First-principles data

Calculations on the band of the O-H stretch of weakly hydrogen-bonded OH bonded to Si (the 2nd highest in wavenumber of 3 such; 2 modes per cell) at the reacting site after the step O-H* + HfCp2Cl2 → O-Hf(C5H5)2Cl* + HCl on α-cristobalite SiO2(101) surface with 4.9 single silanol groups per nm² (lateral cell size 1.6 nm²) with PBEsol (remark: the product may have lower forms) yield an avg. bond length (stretching bonds) of 0.980 Å. With optB86b-vdW on r2SCAN geometries, we obtain for Ag diffusing by the vacancy mechanism in cubic RuSi in Pm-3m (substitutional on the Si site, paired with a Si vacancy, chemical potentials limited by the elemental phases or spontaneous vacancy formation, competing compounds neglected) (remark: the same calculation in r2SCAN missed its lab check; may not be converged with the cell's size; diffusion in real samples may be far faster) an activation energy for diffusion including vacancy formation in the ruthenium-rich limit of 2.39 eV and an activation energy for diffusion including vacancy formation in the silicon-rich limit of 3.00 eV.